Computed values

BNdPt3 (P4mm, #99), hole transport / r²SCAN + spin-orbit coupling (remark: The undoped crystal's own electrons and holes change the coefficient by 10 μV/K or more up to 10²¹ per cm³ at 300 K, up to 10²¹ at 600 K and up to 10²¹ at 900 K, and the second set's often at heavier doping and lower temperature too. Those values, of which some even have their sign reversed, hang on the overlap, and on giving electrons and holes the same relaxation time. r2SCAN can close a real gap. In the DFT code and without spin-orbit coupling, HSE06 gives these bands no gap) / maximum power factor divided by relaxation time at 600 K: 0.017 ×10¹⁰ W/(m K² s) / maximum power factor divided by relaxation time at 900 K: 0.21 ×10¹⁰ W/(m K² s)
MgZn2O3 (Imm2), electrons / r²SCAN + spin-orbit coupling / maximum power factor divided by relaxation time at 300 K: 2.1 ×10¹⁰ W/(m K² s) / maximum power factor divided by relaxation time at 600 K: 5.9 ×10¹⁰ W/(m K² s) / maximum power factor divided by relaxation time at 900 K: 11 ×10¹⁰ W/(m K² s)
RbAsF6 (R-3), electrons / HSE06 + spin-orbit coupling / maximum power factor divided by relaxation time at 300 K: 3.6 ×10¹⁰ W/(m K² s) / maximum power factor divided by relaxation time at 600 K: 9.7 ×10¹⁰ W/(m K² s) / maximum power factor divided by relaxation time at 900 K: 16 ×10¹⁰ W/(m K² s)
Ca3O12SrTi4 (Pm, #6), hole transport / r²SCAN + spin-orbit coupling / maximum power factor divided by relaxation time at 300 K: 22 ×10¹⁰ W/(m K² s) / maximum power factor divided by relaxation time at 600 K: 43 ×10¹⁰ W/(m K² s) / maximum power factor divided by relaxation time at 900 K: 51 ×10¹⁰ W/(m K² s)